We ran HSE06 on r2SCAN geometries on an O atom (bonded to 1 Ga and 2 Zn; 3.70 Å from the defect) at an O vacancy (charge +2; the missing O was bonded to 1 Ga and 3 Zn; nearest metals Ga at 2.1 Å, Zn at 2.4 Å, Zn at 2.4 Å, Zn at 2.6 Å and Zn at 3.3 Å) in amorphous Ga-Zn oxide (Ga:Zn = 1:2) (remark: such values missed their lab check; a learned potential made the glass; includes a lasting rearrangement of the glass) and found that its ¹⁷O quadrupolar coupling constant C_Q is 5.13 MHz.

When an O atom (neighbours Zn at 1.97 Å (which has 4 O), In at 2.11 Å (5 O), In at 2.18 Å (6 O), In at 2.61 Å (4 O); 2.88 Å from the defect) at an O vacancy with one H 2.0 Å away (charge -1; as H on metal; the missing O was bonded to 1 In and 3 Zn; the metals nearest to the vacant site are In at 1.6 Å, Zn at 1.9 Å, Zn at 2.1 Å, Zn at 2.6 Å and Zn at 3.3 Å) in amorphous In-Zn oxide (In:Zn = 1:1) is calculated with DFT (r2SCAN) (remark: such values missed their lab check; a learned potential made the glass; it may ionize in a larger cell; metals trap two of the electrons, and in HSE06 such forms are almost never as stable as charge +1), the ¹⁷O quadrupolar coupling constant C_Q is -2.26 MHz and the electric-field-gradient (EFG) asymmetry η is 0.88.

When an O atom (of a hydroxyl; neighbours Ga at 1.90 Å (which has 3 O), Zn at 1.95 Å (4 O); H at 0.988 Å; 0.99 Å from the defect) at interstitial H (charge -1; as a hydroxyl; nearest metals Ga at 2.3 Å, Zn at 2.5 Å, Ga at 2.7 Å, Zn at 2.8 Å and Ga at 2.9 Å) in amorphous Ga-Zn mixed oxide with a molar Ga-to-Zn ratio of 2:1 is calculated with HSE06 on r2SCAN geometries (remark: such values missed their lab check; a learned potential made the glass; metals trap two of the electrons), the ¹⁷O quadrupolar coupling constant C_Q is 6.04 MHz and the electric-field-gradient (EFG) asymmetry η is 0.67.

When an O atom (bonded to 2 In and 1 Ga; 3.44 Å from the defect) at interstitial H (charge -1; as H on metal; nearest metals Zn at 1.6 Å, Ga at 1.8 Å, In at 2.8 Å, In at 3.1 Å and In at 3.3 Å) in amorphous mixed oxide of indium, gallium and zinc in the atomic proportions 2:1:2 is calculated with DFT (r2SCAN) (remark: such values missed their lab check; a learned potential made the glass; usually not the lowest form at this charge), the ¹⁷O quadrupolar coupling constant C_Q is 5.80 MHz and the electric-field-gradient (EFG) asymmetry η is 0.28.

When an O atom (bonded to 2 In and 2 Ga; 3.25 Å from the defect) at interstitial H (charge -1; as a hydroxyl; nearest metals In at 2.5 Å, In at 2.5 Å, In at 2.5 Å, Ga at 2.9 Å and Ga at 3.1 Å) in amorphous In-Ga mixed oxide with a molar In-to-Ga ratio of 1:2 is calculated with DFT (r2SCAN) (remark: such values missed their lab check; a learned potential made the glass; metals trap two of the electrons, and in HSE06 such forms are almost never as stable as charge +1; includes a lasting rearrangement of the glass), the ¹⁷O quadrupolar coupling constant C_Q is 2.87 MHz and the electric-field-gradient (EFG) asymmetry η is 0.70.

We ran DFT (r2SCAN) on an O atom (bonded to 3 Ga; 2.92 Å from the defect) at an O vacancy holding two H (charge +2; as one H on metal and a hydroxyl; the missing O was bonded to 1 In, 1 Ga and 1 Zn; nearest metals Ga at 2.1 Å, Zn at 2.2 Å, In at 2.7 Å, Ga at 2.8 Å and Zn at 3.1 Å) in amorphous In-Ga-Zn oxide (In:Ga:Zn = 1:4:1) (remark: such values missed their lab check; a learned potential made the glass; the sign means little, as η is near 1) and found that its ¹⁷O quadrupolar coupling constant C_Q is 3.77 MHz and its electric-field-gradient (EFG) asymmetry η is 0.90.

We ran HSE06 on r2SCAN geometries on an O atom (bonded to 1 In and 3 Zn; 2.79 Å from the defect) at an O vacancy holding two H (charge 0; as two H on metals; the missing O was bonded to 2 In and 1 Zn; nearest metals Zn at 1.8 Å, In at 1.9 Å, In at 2.4 Å, In at 3.1 Å and Zn at 3.6 Å) in amorphous In-Zn mixed oxide with a molar In-to-Zn ratio of 1:2 (remark: such values missed their lab check; a learned potential made the glass) and found that its ¹⁷O quadrupolar coupling constant C_Q is -3.05 MHz.

When an O atom (bonded to 3 In; to 3 In and 1 Zn without the defect; 2.98 Å from the defect) at an O vacancy (charge +2; the missing O was bonded to 2 In and 1 Zn; nearest metals Zn at 1.9 Å, In at 2.2 Å, In at 2.3 Å, In at 3.2 Å and In at 3.5 Å) in amorphous mixed oxide of indium, gallium and zinc in the atomic proportions 10:1:1 is calculated with DFT (r2SCAN) (remark: such values missed their lab check; a learned potential made the glass), the ¹⁷O quadrupolar coupling constant C_Q is 4.01 MHz and the electric-field-gradient (EFG) asymmetry η is 0.30.

When an O atom (bonded to 4 Zn; 3.49 Å from the defect) at interstitial H (charge -1; as a hydroxyl; nearest metals Zn at 2.5 Å, Zn at 2.6 Å, Zn at 2.7 Å, Zn at 2.7 Å and In at 2.9 Å) in amorphous In-Zn mixed oxide with a molar In-to-Zn ratio of 1:3 is calculated with HSE06 on r2SCAN geometries (remark: such values missed their lab check; a learned potential made the glass; it may ionize in a larger cell; metals trap two of the electrons, and in HSE06 such forms are almost never as stable as charge +1; includes a lasting rearrangement of the glass), the ¹⁷O quadrupolar coupling constant C_Q is 1.85 MHz.

When an O atom (bonded to 4 In at 2.13 to 2.64 Å) in amorphous In-Ga mixed oxide with a molar In-to-Ga ratio of 3:1 (defect-free, melt-quenched sample 8) is calculated with DFT (r2SCAN) (remark: such values missed their lab check; a learned potential made the glass), the ¹⁷O quadrupolar coupling constant C_Q is 4.23 MHz and the electric-field-gradient (EFG) asymmetry η is 0.40.

When an O atom (bonded to 4 Zn; 3.02 Å from the defect) at an O vacancy (charge +2; the missing O was bonded to 2 In and 2 Zn; nearest metals Zn at 2.3 Å, Zn at 2.4 Å, In at 2.4 Å, In at 2.7 Å and Zn at 2.9 Å) in amorphous In-Zn mixed oxide with a molar In-to-Zn ratio of 1:5 is calculated with HSE06 on r2SCAN geometries (remark: such values missed their lab check; a learned potential made the glass), the ¹⁷O quadrupolar coupling constant C_Q is 5.57 MHz.

We ran DFT (r2SCAN) on an O atom (bonded to 3 In at 2.05 to 2.10 Å) in amorphous-phase In<sub>2</sub>O<sub>3</sub> (defect-free, melt-quenched sample 5) (remark: such values missed their lab check; a learned potential made the glass; the sign means little, as η is near 1) and found that its ¹⁷O quadrupolar coupling constant C_Q is 3.31 MHz and its electric-field-gradient (EFG) asymmetry η is 0.93.